Simulation summary

At the DFT-r2SCAN level, an In atom (bonded to 4 O; 2.49 Å from the defect) at an O vacancy holding one H (charge +1; as H on metal; the missing O was bonded to 3 In and 1 Zn; nearest metals In at 2.1 Å, Zn at 2.4 Å, In at 2.6 Å, In at 2.7 Å and In at 3.0 Å) in amorphous In-Zn oxide (In:Zn = 2:1) (remark: such values missed their lab check, which had only other elements; a learned potential made the glass; includes a lasting rearrangement of the glass) shows a ¹¹⁵In nuclear quadrupole coupling constant (C_Q) of -328 MHz and an EFG asymmetry parameter η of 0.69. According to HSE06 on r²SCAN geometries, an In atom (bonded to 5 O; 2.64 Å from the defect) at interstitial H (charge +1; as a hydroxyl; nearest metals In at 2.5 Å, In at 2.6 Å, In at 2.7 Å, In at 2.7 Å and Ga at 3.2 Å) in amorphous In-Ga mixed oxide with a molar In-to-Ga ratio of 2:1 (remark: such values missed their lab check, which had only other elements; a learned potential made the glass) has a ¹¹⁵In nuclear quadrupole coupling constant (C_Q) of 135 MHz.